Calculated properties

* Sc3FePd2 (P4/mmm): r²SCAN+SOC orbital moments (spins along c, Fe) 0.054 μB, orbital moments (spins along a, Fe) 0.058 μB
* MnFe3Al4 (P4/mmm): r²SCAN+SOC orbital moments (spins along c, Mn) 0.016 μB, orbital moments (spins along a, Mn) 0.011 μB
* MoCr2Ni9 (P4/mmm): r²SCAN+SOC orbital moments (spins along c, Mo) -0.027 μB, orbital moments (spins along c, Cr) 0.011 μB, orbital moments (spins along a, Cr) 0.007 μB
* Ni2VGa (I4/mmm): r²SCAN+SOC orbital moments (spins along c, V) 0.015 μB, orbital moments (spins along a, V) 0.005 μB
* V2CoIr9 (P4/mmm): r²SCAN+SOC orbital moments (spins along c, Co) 0.098 μB
* Mn6FePt (P4/mmm): r²SCAN+SOC orbital moments (spins along c, Fe) 0.047 μB, orbital moments (spins along a, Fe) 0.042 μB, orbital moments (spins along a, Pt) 0.025 μB